Simulation summary

NiAl(110)/3C-SiC(111) CSL heterointerface (Si-terminated SiC) with interstitial F (interfacial solute density of one atom per 1.16 nm², 10:14 surface cells in coincidence at 10.9°, SiC side strained by 1.4% and -0.6%) was studied in r²SCAN (remark: not checked against measurements; an idealized interface, with no sites tried inside the SiC; includes a transfer of charge that parted faces wouldn't have), where its E_seg^FS, interstitial solute from bulk NiAl to the SiC fracture surface (negative = bound) equals -5.79 eV.

interstitial O at the coincidence interface of NiAl(110) with two sheets of graphene (solute coverage of one atom per 1.04 nm², surface unit cells matched 9:20, relative rotation 30°, 0.8% and -1.2% strain on graphene) was studied in r2SCAN+rVV10 (remark: not checked against measurements; an idealized interface, with no sites tried inside the graphene), where its free-surface segregation energy from an interstitial site in bulk NiAl (negative if bound) (solute on the graphene fracture surface) equals 1.61 eV.